DFT results

NaInP2Se3S3 [P1, triclinic] by mTASK -> harmonic average of the effective mass of holes over crystal directions 1.599 m_0
Cs2NaIrCl6 [Fm-3m, cubic], under uniaxial strain of +1.6% in the [110] direction by DFT-PBEsol -> lowest Γ-point phonon frequency excluding acoustic modes (imaginary reported as negative) 39.39 cm-1, mean high-frequency relative permittivity 3.328, isotropically averaged refractive index n(λ → ∞) 1.824
AlB2-type CrB2 [P6/mmm], +0.75% shear strain between [1-100] and [11-20] by DFT-r2SCAN -> lowest Γ-point phonon frequency excluding acoustic modes (imaginary reported as negative) 421.8 cm-1
ordered Sn0.125Ge0.125Si0.75 [Pmm2, orthorhombic], under 2 GPa by DFT-HSE06 -> calculated E_g^dir 0.816 eV
CaMoB4 [P6/mmm] by r2SCAN+rVV10 -> bulk resistivity × MFP, c direction 41.04 10⁻¹⁶ Ω m²
Pd9AlIn2 [Immm, orthorhombic], +0.8% isotropic strain within the (001) plane by DFT-r2SCAN -> lowest Γ-point phonon frequency excluding acoustic modes (imaginary reported as negative) 60.98 cm-1
NbCoPd [Imm2, orthorhombic] by DFT-r2SCAN -> DOS within ~0.2 eV of E_F 0.635 states/eV per atom, mean Fermi speed 3.083 10⁵ m/s
FePtCu2 [P4mm] by EAM (force field) -> stiffness matrix element C44 84.75 GPa, ν (Hill average) 0.354, longitudinal wave speed c_L in a polycrystal 3.818 km/s, shear sound speed (polycrystalline) 1.817 km/s, Debye temperature from elastic wave velocities 264.3 K
SrCu5 [F-43m, cubic], same cell size and shape as SrAu5 by DFT-HSE06 -> lowest Γ-point phonon frequency excluding acoustic modes (imaginary reported as negative) -44.93 cm-1
LaY2LuO6 [P3m1, trigonal], -1.5% isotropic strain within the (0001) plane by DSH+SOC -> calculated VBM–CBM gap 6.66 eV
W2Ru5Ir [Amm2] by DFT-PBEsol (remark: without LO-TO splitting) -> highest Γ-point phonon frequency 246 cm-1
BaZn2O3 [Immm, orthorhombic] by DFT-PBEsol -> harmonic average of the effective mass of holes over crystal directions 0.902 m_0, Voigt–Reuss–Hill shear modulus 54.30 GPa, E_VRH 142.5 GPa, ν (Hill average) 0.312, longitudinal wave speed c_L in a polycrystal 5.449 km/s
ordered Ga0.625Al0.375Sb0.25As0.75 [Amm2, orthorhombic] by DFT-PBEsol -> volume 24.1 Å³ per atom
NaCa2AsO [P4/mmm, tetragonal] by DFT-PBEsol (remark: without LO-TO splitting) -> highest Γ-point phonon frequency 453 cm-1
copper indium oxide (CuInO2) [R-3m, rhombohedral], same cell size and shape as CuTlO2 by HISS -> calculated VBM–CBM gap 2.28 eV
Cs5AgCl4 [I4/mmm, tetragonal] by DSH -> calculated VBM–CBM gap 2.58 eV